Simulation summary

crystal, case, theory, remark, result
adsorbed OSiO on Al-terminated Al3Ti(110), -, RPBE//rev-vdW-DF2, the same calculation in rev-vdW-DF2 missed its lab check; the surface itself rearranges, "formation energy relative to H2O(g), SiH4(g) and H2(g) -1.87 eV"
SiH3_ads on copper (111), -, optB88-vdW//rev-vdW-DF2, the same calculation in rev-vdW-DF2 missed its lab check, energy of formation from SiH4(g) and H2(g) -0.46 eV
a vacancy of Ta in amorphous Ta2N, mean over sites, DFT-r2SCAN, not checked against measurements; a learned potential made the glass; sites were chosen for an easy hop of the host's atom, formation energy referenced to bulk Ta 2.19 eV
AlCpCl adsorbed on Al/Ir-terminated IrAl(110), -, rev-vdW-DF2, this method missed its lab check, "ΔE_f [Al(s), CH4(g), HCl(g), H2(g) reference] 1.56 eV"
interstitial F in a non-crystalline In-Ga-Zn mixed oxide (In:Ga:Zn = 1:2:1 by moles of metal), "at a site where it rests at charge -1 as a fluoride ion, with F bonded to Ga at 2.11 Å, Zn at 2.12 Å, Ga at 2.34 Å, In at 2.49 Å, Fermi level at the conduction band minimum, against ½F2", HISS, a learned potential made the glass; not checked against measurements; one site in one model, charged-state formation energy (q = -1) -3.59 eV
adsorbed CH3C on Al-terminated RuAl(100), -, r2SCAN+rVV10//rev-vdW-DF2, the same calculation in rev-vdW-DF2 missed its lab check, energy of formation from CH4(g) and H2(g) 3.10 eV
atomic Si on O-precovered Mo(110) (10.7 O/nm²), 1.12 nm² cell, RPBE//rev-vdW-DF2, the same calculation in rev-vdW-DF2 missed its lab check on clean surfaces; the layer has a lower arrangement that the search missed, energy of formation from SiH4(g) and H2(g) -0.09 eV; ΔΔE_ads vs. clean surface (positive = weaker binding) 0.80 eV
CHC adsorbed on the (111) face of NiSi terminated by both nickel and silicon and already bearing 10.4 silicon adatoms per square nanometer, 1.16 nm² cell, optB88-vdW//rev-vdW-DF2, the same calculation in rev-vdW-DF2 missed its lab check on clean surfaces, energy of formation from CH4(g) and H2(g) 2.79 eV; ΔΔE_ads vs. clean surface (positive = weaker binding) -0.23 eV